Computed values

| formula | space group | case | theory | remark | result |
|---|---|---|---|---|---|
| boron nitride (BN) | F4̄3m | chlorine interstitial defect | DD-RSH-CAM | a lower state may be missing; a further charge may be stable; this method missed its lab check | maximum stable charge state 1 e; lowest thermodynamically stable charge state -1 e |
| the reaction Al(CH3)3Cl* + Ti(CH3)Cl2* → Ti(CH3)2Cl2* + Al(CH3)2Cl* on Al-terminated γ-TiAl(110) | - | - | rev-vdW-DF2 | this method missed its lab check; the saddle is only one stage's, and another may be higher; DFT didn't follow the whole path | activation barrier with respect to the separately adsorbed reactants 0.22 eV |